Calculated properties

alpha-magnesium pyrovanadate, -1% uniaxial strain along [010] by N12 => calculated bandgap energy 3.1 eV
HfSSe (P2) by LDA => calculated bandgap energy 1.2 eV
C4H8N10O8 (P-1), at 2 GPa by r2SCAN+D3(BJ) => calculated bandgap energy 2.8 eV
Cu3SbTe4 (Pmm2), Aem2 order by v2-sregTM => calculated bandgap energy 0.0 eV
C16H20S2 (P-1), at 1 GPa by HSE06+D3(BJ) => calculated bandgap energy 3.3 eV
MoIr3Al2 (P4/mmm) by AM05 => calculated bandgap energy 0.0 eV
pyrite-type ruthenia by r2SCAN+SOC => calculated bandgap energy 0.0 eV; vs expt.: RuO2 (phase not stated): band gap 0 eV (metallic, no gap)
ordered Hf2Fe2CoRhAl0.5In1.5 (Fmm2) by HSE (remark: doubtful) => calculated bandgap energy 0.6 eV
Pb4SnSe2Te3 (R3m) by HSE => calculated bandgap energy 0.7 eV
ordered In0.8Al0.1Ga0.1P0.6Sb0.4 (C2), +3% shear strain between [100] and [010] by HSE => calculated bandgap energy 0.6 eV
Mo5Ni (C2/m) by HSE => calculated bandgap energy 0.0 eV
HfTiFe3Sb2 (R3m) by LDA (VWN) => calculated bandgap energy 0.6 eV
MoPt2-type VNi2, +4.5% shear strain between [010] and [100] by LDA => calculated bandgap energy 0.0 eV
Ru4Cu (I4/m) by MVS => calculated bandgap energy 0.0 eV
MoIrCo5Al (Amm2), -0.5% biaxial strain in the (100) plane by GAM => calculated bandgap energy 0.0 eV
Pt7Al (Fm-3m) by HISS => calculated bandgap energy 0.0 eV
NbMo3Se7Te (P3m1), +2% biaxial strain in the (0001) plane by HSE06+D3(BJ) => calculated bandgap energy 0.0 eV
BaSr2Ag4 (Immm) by TM => calculated bandgap energy 0.0 eV
fluorotribromomethane (CBr3F) (Pnma), at 3 GPa by HSE06+D3(BJ) => calculated bandgap energy 4.7 eV
AtIBr2 (Cmc2_1) by HSE06+D3 (remark: doubtful: it relaxed to a cell whose proportions differ from the given one's by over 8%) => calculated bandgap energy 2.6 eV
Au4Ge (I4/m), on the lattice of Au4Sn by HISS+SOC => calculated bandgap energy 0.0 eV
AgCu3Zn4 (P4/mmm), +1.5% uniaxial strain along [001], other dimensions held by LDA => calculated bandgap energy 0.0 eV
RaMnTeO6 (P312) by HSE => calculated bandgap energy 3.7 eV
Sb2S2Te (I4/mmm) by PBEsol+D3 => calculated bandgap energy 0.0 eV